Calculated properties

r2SCAN with semicore states gives an In atom (bonded to 6 O at 2.08 to 2.43 Å) in amorphous In-Zn oxide (In:Zn = 1:3) (defect-free, quenched sample 3) (remark: such values missed their lab check, which had only other elements; a learned potential made the glass) a quadrupole coupling C_Q of ¹¹⁵In of 308 MHz.
PBE0-D3(BJ)//ωB97X-D3(BJ) gives the reaction ZnClBr(g) → ZnCl(g) + Br(g) (remark: not checked against measurements) a bond dissociation energy at 0 K of 3.82 eV.
r2SCAN gives an SnS-type monolayer of SnTe (at +1% biaxial strain, in a form with the polar displacement turned along the zigzag axis, on the polar form's lattice) (remark: not checked against measurements) an energy relative to the polar form of 40.67 meV per 4-atom cell.
TASK on r2SCAN geometries predicts that Ge (Fd-3m) doped with 0.781 at.% substitutional As (3.4×10²⁰ cm⁻³) (periodic neutral impurities, r2SCAN lattice of the undoped host, spin-orbit coupling neglected, conduction band minimum taken at the L point) (remark: the same calculation in HSE06 missed its lab check; the sampled k-points may miss some valleys) has an optical effective mass of the electrons of 0.146 m_e and a unscreened plasma energy of 1.80 eV.
ωB97M-V//ωB97X-D3(BJ) gives the gas-phase dissociation Sb(OMe)3⁻ → Sb(OMe)2 + OCH3⁻ (remark: not checked against measurements) a dissociation energy at 0 K of 1.95 eV.
PBEsol on HSE06 geometries gives Al on Hf's site in HfZrO4 (space group Pc) (polar orthorhombic phase, Hf and Zr in alternate (001) planes, charge 0, spin 1/2, about C1 symmetry, nucleus: Zr with 7 O at 2.01 to 2.40 Å, 2.4 Å from the atom with the most spin) (remark: a lower, rearranged state exists; the isotropic part lacks core polarization) an axial ⁹¹Zr hyperfine coupling b (A∥ = a + 2b) of -0.52 MHz.
HSE06 gives the C interstitial (C_i) in α-SnO (remark: this charge state isn't settled) a distance from the C atom to its nearest neighbour, O (charge +2) of 1.28 Å and a distance from the C atom to its nearest neighbour, Sn (charge -2) of 2.04 Å.
rev-vdW-DF2 predicts that an ordered monolayer of the thiol C7H8S (R-SH → RS* + ½ H2, R = benzyl) on bare Cu(111) (5.21 molecules per nm², 2 per cell) (remark: not checked against measurements) has a work function of the uncoated surface of 5.07 eV.
RPBE//r2SCAN+rVV10 predicts that the reaction Hf(OCH3)3* + F* → Hf vacancy + HfF(OCH3)3(g) at a top Hf atom (originally bonded to 6 F) on (100) surface of HfF4 (surface unit cell of 1.52 nm²) (remark: not checked against measurements; a state may be metastable) has a desorption energy of the etch product of 0.66 eV.
r2SCAN+rVV10//rev-vdW-DF2 predicts that the elementary step *SiBrCl → *SiCl + *Br on the Si/Ti-terminated (131) facet of TiSi2 (C54 structure, a < b < c) (remark: not checked against measurements) has a reaction energy (each species adsorbed separately) of -0.16 eV.
rev-vdW-DF2 gives WCl6 on unpassivated TiN(100) (coverage 0.86 × 10¹⁴ cm⁻², molecular state) (remark: the same calculation in r2SCAN+rVV10 missed its lab check; at best metastable, as a reacted form is lower in r2SCAN+rVV10) an adsorption energy (negative if bound) of -3.63 eV.
r2SCAN+rVV10 gives a free-standing (111) film of 2 cation layers cut from monoclinic (P21/c) ZrO2 (with 4 H2O taken up on each face per 49 Å² cell) (remark: not checked against measurements) a mean cation Bader charge in cation layer 1 (counted from the surface, mean of both faces) of 2.68 e.